Simulation summary

| compound | space group | system | experimental value | functional | remark | result |
|---|---|---|---|---|---|---|
| gold(III) iodide (AuI$_{3}$) | P2$_{1}$/c, #14 | - | - | rev-vdW-DF2 | - | formation energy per atom -0.34 eV/atom |
| Sn$_{2}$BO$_{3}$Br | P321, #150 | constrained to the Pb$_{2}$BO$_{3}$Br lattice | - | DFT-HSE06 | - | calculated VBM–CBM gap 3.56 eV |
| NiPt intermetallic | P2/m, #10 | under uniaxial strain of +3% in the [001] direction | unstrained Pt0.5Ni0.5 (alloy, disordered fcc, Fm-3m): band gap 0 eV (a metal, no gap) | DFT-HSE06 | - | calculated VBM–CBM gap 0.00 eV |
| lead zinc tin sulfide PbZn$_{2}$SnS$_{4}$ | Pmmm, #47 | - | - | PET-OMat-S (machine-learned potential) | - | volume 21.6 Å³ per atom |
| magnesium gallium fluoride MgGaF$_{5}$ | C2/c, #15 | biaxially strained by -3.6% in the (100) plane, cell otherwise fixed | - | vdW-DF | - | calculated minimum vertical band gap 5.742 eV |
| Y4RuNi3 | I4/mmm | I4/mmm order with 42% unlike pairs | - | WC | doubtful: it includes the strain energy of another functional's geometry | formation energy per atom -0.34 eV/atom |
| strontium copper chromium sulfide SrCuCrS$_{3}$ | Cmcm, #63 | parallel spins | - | SCAN0 | - | magnetic moment per atom 0.50 Bohr magnetons per atom |
| SrGe$_{2}$I$_{6}$ | C2/m, #12 | (001) biaxial strain, ε = -1% | - | r²SCAN+rVV10 | - | distance from iodine to the furthest atom in its first coordination sphere 3.270 Å; strain perpendicular to the (001) plane 1.127 % |
| SbO$_{2}$IF$_{8}$ | P2$_{1}$/c, #14 | - | - | DFT (LDA) | without LO-TO splitting | highest-frequency Γ mode without LO–TO splitting 705 cm⁻¹ |
| C$_{20}$H$_{16}$Br$_{2}$ | P$\bar{1}$, #2 | biaxially strained by +1.6% in the (001) plane, cell otherwise fixed | - | r²SCAN+rVV10 | doubtful | effective mass of electrons 1.60 mₑ |
| TaRb$_{2}$SBr$_{5}$ | I4mm, #107 | - | - | DFT-PBEsol | doubtful | effective mass of electrons 1.08 mₑ |
| V$_{6}$TeSe | P3, #143 | external pressure of 6 GPa | - | DFT-r2SCAN | - | density of states within about 0.4 eV of the Fermi energy 0.569 states/eV per atom |